* Sr<sub>4</sub>HfO<sub>6</sub> (R-3c, no. 167): hybrid DFT (HSE06) computed band gap 5.37 eV
* ZrZnAl<sub>6</sub> (P4/mmm, no. 123): DFT (r2SCAN) computed band gap 0.00 eV
* Pt<sub>3</sub>PbSn<sub>5</sub> (Cmce, no. 64): DFT (r2SCAN) computed band gap 0.00 eV
* PbCd<sub>4</sub>Al<sub>12</sub>S<sub>21</sub> (Fmm2, no. 42): DFT (r2SCAN) computed band gap 1.74 eV
* Ca<sub>4</sub>Mg<sub>5</sub>V<sub>6</sub>O<sub>24</sub> (I4<sub>1</sub>22, no. 98): hybrid DFT (HSE06) computed band gap 4.89 eV
* phenacite-type dilithium molybdate: DFT (r2SCAN) computed band gap 4.84 eV
* Be<sub>9</sub>C<sub>3</sub>N<sub>2</sub> (Pnnm, no. 58): r2SCANh computed band gap 2.51 eV
* Ba<sub>5</sub>Sb<sub>2</sub>O<sub>2</sub> (Pbam, no. 55): DFT (r2SCAN) computed band gap 0.92 eV
* LiAl<sub>3</sub>SiB<sub>2</sub>O<sub>10</sub> (P2<sub>1</sub>, no. 4): DFT (r2SCAN) computed band gap 7.48 eV
* Ba<sub>4</sub>SrAu<sub>2</sub>O<sub>8</sub> (I4/mmm, no. 139): DFT (r2SCAN) computed band gap 1.56 eV
* Hf15N16 (Im-3m): r2SCAN+rVV10 computed band gap 0.00 eV
* CsHgCl3 (P32): DD-RSH-CAM with spin-orbit coupling computed band gap 3.62 eV
* CdAlSbS (R3m, no. 160): hybrid DFT (HSE06) computed band gap 1.05 eV
* RbNbSe<sub>2</sub> (R3m, no. 160): DD-r2SCANH with spin-orbit coupling computed band gap 1.12 eV
* BaAu2SnSe4 (Pban): DFT (r2SCAN) computed band gap 1.44 eV
* Ti3C (P-6m2): DFT (r2SCAN) computed band gap 0.00 eV
* magnesium telluride (Fm-3m, no. 225): r2SCAN+rVV10 computed band gap 0.98 eV; vs observed: MgTe (phase not stated): band gap = 3.49 eV
* K<sub>2</sub>Sn<sub>3</sub>O<sub>7</sub> (P-1, no. 2): G0W0 with spin-orbit coupling computed band gap 4.87 eV
* Ca<sub>4</sub>ZnO<sub>5</sub> (R-3m, no. 166): DFT (r2SCAN) computed band gap 3.89 eV
* CsAgHfSe<sub>2</sub>S (Pnma, no. 62): r2SCAN+rVV10 computed band gap 0.88 eV
* Ag<sub>3</sub>V<sub>4</sub>S<sub>8</sub> (Cm, no. 8): hybrid DFT (HSE06) computed band gap 1.03 eV
* Si3TeO9 (P63/m): hybrid DFT (HSE06) computed band gap 5.23 eV
* MgSc2AlO5F (R3m): HSE06+D3 computed band gap 5.99 eV
* SrPb<sub>6</sub>Cu<sub>2</sub>Se<sub>2</sub>S<sub>6</sub> (P1, no. 1): hybrid DFT (HSE06) computed band gap 1.42 eV
* Mg<sub>5</sub>Tc<sub>2</sub>N<sub>8</sub> (Pm, no. 6): hybrid DFT (HSE06) computed band gap 2.90 eV
* LaY<sub>2</sub>SbN (Cmcm, no. 63): DFT (r2SCAN) computed band gap 0.00 eV
* Ag<sub>16</sub>CdIn<sub>15</sub>Se<sub>16</sub>S<sub>15</sub>I (P1, no. 1): HSEsol computed band gap 1.15 eV
* Al4GeSb2Te (I-42m): hybrid DFT (HSE06) computed band gap 1.58 eV
* Ca2ZnTiO5 (Ima2): hybrid DFT (HSE06) computed band gap 3.55 eV
* NaLaSi2Te2O12 (P312): hybrid DFT (HSE06) computed band gap 5.34 eV
* LaCu3S3 (R-3c): HSE06+D3 computed band gap 0.72 eV
* K<sub>2</sub>NaSrCaY<sub>3</sub>Mn<sub>4</sub>O<sub>16</sub> (P-1, no. 2): hybrid DFT (HSE06) computed band gap 1.68 eV